Simulation summary

boron nitride in P6_3/mmc, (0001) biaxial strain, ε = -1% | r2SCAN+rVV10 | lowest optical phonon at the zone centre (negative if imaginary) 52.81 cm⁻¹
tellurium-I, (0001) biaxial strain, ε = +3% | PET-OMat-S+D3(BJ) (machine-learned potential) | lowest optical phonon at the zone centre (negative if imaginary) 77.02 cm⁻¹
ordered GaTe0.5Se0.5, 2D slab, under an in-plane biaxial strain of +1% | PET-OMat-S (machine-learned potential) | lowest optical phonon at the zone centre (negative if imaginary) 46.82 cm⁻¹
RbAuTe2 in P63/mmc | PBEsol | lowest optical phonon at the zone centre (negative if imaginary) -30.60 cm⁻¹
AuAgCd2 in Pmm2 | MACE-MPA-0 (machine-learned potential) | lowest optical phonon at the zone centre (negative if imaginary) 45.47 cm⁻¹
TaV2NbSi4 in Pmmm | PET-MAD-S 1.6 (machine-learned potential) | lowest optical phonon at the zone centre (negative if imaginary) -147.7 cm⁻¹
In2AlSb3 in I-4m2, (001) biaxial strain, ε = +1% | r2SCAN | lowest optical phonon at the zone centre (negative if imaginary) 42.54 cm⁻¹
tetragonal zirconium(IV) oxide, +2% uniaxial deformation along [001] | rigid-ion Morse (force field) (remark: doubtful) | lowest optical phonon at the zone centre (negative if imaginary) 415.2 cm⁻¹
rutile-type silicon(IV) oxide, -1.2% uniaxial deformation along [110] | PBEsol | lowest optical phonon at the zone centre (negative if imaginary) 214.4 cm⁻¹ | mean electronic relative permittivity 3.481; vs experiment: unstrained SiO2 (phase not stated): electronic permittivity 2.3 (square of refractive index)
Mg3Cu2O5 in Immm | MACE-MPA-0 (machine-learned potential) | lowest optical phonon at the zone centre (negative if imaginary) 55.57 cm⁻¹
SrZrO2Se in P4/mmm, at the lattice parameters of SrZrO2S | PBEsol | lowest optical phonon at the zone centre (negative if imaginary) -167.5 cm⁻¹ | mean electronic relative permittivity 6.434 | long-wavelength refractive index (mean over directions) 2.536
stannous iodide, 2D slab | PBE | lowest optical phonon at the zone centre (negative if imaginary) 56.98 cm⁻¹